Calculated properties

HSE06 on r2SCAN geometries predicts that an O atom (of a hydroxyl; neighbours Zn at 1.98 Å (which has 4 O), Zn at 2.12 Å (4 O), In at 2.57 Å (6 O); H at 0.973 Å; 0.97 Å from the defect) at interstitial H (charge -1; as a hydroxyl; nearest metals Zn at 2.5 Å, Zn at 2.5 Å, Zn at 2.7 Å, In at 2.9 Å and Zn at 3.1 Å) in amorphous In-Zn oxide (In:Zn = 1:2) (remark: such values missed their lab check; a learned potential made the glass; it may ionize in a larger cell; metals trap two of the electrons, and in HSE06 such forms are almost never as stable as charge +1; includes a lasting rearrangement of the glass) has a nuclear quadrupole coupling constant C_Q of ¹⁷O of -6.17 MHz and a quadrupole asymmetry parameter η of 0.55. r2SCAN meta-GGA predicts that a pair made of a F-for-C substitution and a B-for-C substitution in 4H-SiC [P6_3mc] (4H polytype, charge +2, Cs symmetry, local vibrational mode: the highest of 2, mainly a stretch of Si-B) (remark: may lie within the host's longitudinal optical band) has a harmonic vibrational wavenumber of 992 1/cm, a harmonic vibrational frequency with the defect's ¹¹B replaced by ¹⁰B of 1025 1/cm and an ω_harm (²⁸Si → ³⁰Si at one Si 1.84 Å from defect B) of 988 1/cm. PBE0-D3(BJ)//ωB97X-D3(BJ) predicts that the gas-phase dissociation Ta(NtBu)(NEt2) → Ta(NtBu) + NEt2 (remark: not checked against measurements) has a bond dissociation energy D_0 of 3.69 eV. one-shot HSE06 on r2SCAN+rVV10 orbitals and geometries gives an unsupported 5-cation-layer (111) slab cleaved from ferroelectric o-Hf0.5Zr0.5O2 (Pca21) (c-axis polarization, Hf and Zr occupying alternate planes, 1×2 lateral cell, adsorbed OH⁻ on the positive face and H⁺ on the negative face, each at a coverage of 1 per 91 Å²) (remark: not checked against measurements; sensitive to the arrangement of H) an IP − IP_bare (each from the bulk valence band edge and averaged over both faces) of -0.33 eV. r2SCAN-D4/SMD//B3LYP-D4 with no outer waters gives the reaction [Ru(H2O)6]³⁺ + H2PO4⁻ ⇌ [Ru(H2PO4)(H2O)5]²⁺ + H2O in aqueous solution (ligand, in any protonation state: phosphate) (remark: the same calculation in ωB97M-V/SMD missed its lab check; the method's mean absolute error on like measurements is 8.8 log units) a log stability constant (log₁₀ K) at 25 °C of 12.7. GGA-PBEsol predicts that La/Ta co-substituted Pca2₁ HfO2 (La on 3.12% of cation sites, Ta on 3.12% of cation sites) (stress-free, single Hf30LaTaO64 special quasirandom structure, lowest-barrier path found without constraints for polarization reversal in 32 formula units) (remark: not checked against measurements) has a ferroelectric switching energy barrier of 58.0 meV per formula unit. HSE06-D3(BJ)//r2SCAN+rVV10 gives the reaction O-H* + Mo(NtBu)2(NMe2)2 → O-Mo(NtBu)2(NMe2)* + HNMe2 (Mo(NtBu)2(NMe2)2 = bis(tert-butylimido)bis(dimethylamido)molybdenum) on amorphous SiO2 with 4.1 OH per nm² (1.45 nm² cell) (remark: not checked against measurements; one patch of a glass that a learned potential made; the slab has a lower form) a reaction energy with the products still adsorbed, referenced to the separated reactants of -2.22 eV, an overall energy change of reaction from isolated reactants to isolated products of -1.62 eV and an energy required to desorb the gaseous product of 0.60 eV. rev-vdW-DF2 predicts that the reaction Pt(MeCp)(CH3)* → Pt(MeCp)* + CH3* on Pt(111) (remark: this method puts whole depositions too far uphill) has a surface reaction energy ΔE, each adsorbate in its own cell of -0.06 eV. transition-state theory on rev-vdW-DF2//r2SCAN+rVV10 gives the reaction N-H* + Ru(EtCp)(dmpd) → N-Ru(EtCp)* + Hdmpd (Ru(EtCp)(dmpd) = (2,4-dimethylpentadienyl)(ethylcyclopentadienyl)ruthenium) at a full inhibitor layer of acetic acid (bound by AcOH + NH2* → C2H3O2* + NH3; 4.3 per nm²) on a-Si3N4 slab terminated by NH2 (4.3 nm⁻²) and NH (4.3 nm⁻²) (in-plane cell area 1.16 nm², pressure of the gas 10 Pa) (remark: not checked against measurements; from a constrained structure, not a true saddle; its edge-sharing tetrahedra may be unusually reactive; one patch of a glass that a learned potential made; the slab has a lower form; with estimated vibrations) a base-10 logarithm of the per-site net rate in s⁻¹ at 150 °C, assuming no competing reactions of -27.9, a base-10 logarithm of the per-site net rate in s⁻¹ at 250 °C, assuming no competing reactions of -22.7 and a base-10 logarithm of the per-site net rate in s⁻¹ at 350 °C, assuming no competing reactions of -19.2. r2SCAN + T-matrix and Boltzmann transport gives interstitial O in wurtzite GaN [P63mc] (neutral, averaged over directions) (remark: this method missed its lab check; rough, as an atom is too loosely held to be harmonic) a n_defect for a 10% reduction in κ_L at 300 K of 3.7e+18 cm⁻³ and a n_defect for a 50% reduction in κ_L at 300 K of 6e+19 cm⁻³. scalar-relativistic LDA gives a free pair of neutral neon and platinum atoms (head-on impact, CM-frame energies, lowest electronic state obtained) (remark: not checked against measurements; lacks spin-orbit coupling, which matters here) a turning-point distance for a collision energy of 1 eV of 1.842 Å, a turning-point distance for a collision energy of 3 eV of 1.632 Å, a turning-point distance for a collision energy of 10 eV of 1.413 Å, a turning-point distance for a collision energy of 30 eV of 1.205 Å and a turning-point distance for a collision energy of 100 eV of 0.963 Å. r2SCAN with a full core hole gives a random O atom in amorphous In-Ga-Zn oxide (In:Ga:Zn = 3:1:1) (defect-free) (remark: such values missed their lab check; a learned potential made the glass) a 5-site average of the K-shell photoabsorption threshold E_th of O in 3-fold In coordination (0.25 Mb crossing, 1 eV smearing, calibrated to the experimental ZnO peak position) of 531.10 eV, an O K-edge XANES onset at 0.25 Mb (mean of the 7 sites with 3 In and 1 Ga nearest neighbours, broadened by 1 eV, energy scale aligned to the measured ZnO peak) of 531.97 eV, a 4-site average of the K-shell photoabsorption threshold E_th of O in 4-fold In coordination (0.25 Mb crossing, 1 eV smearing, calibrated to the experimental ZnO peak position) of 531.64 eV, a mean O K-edge centroid energy for 32 sites (528–548 eV window, 1 eV broadening, calibrated against the experimental ZnO peak) of 538.39 eV, a lowest of 32 site-resolved oxygen K-edge absorption centroids (taken from 528 to 548 eV, spectra broadened by 1 eV and calibrated to the experimental ZnO peak) of 537.89 eV and an O K-edge NEXAFS centroid position over 528–548 eV, highest among 32 sites, after broadening by 1 eV and aligning to the peak measured for ZnO of 538.85 eV.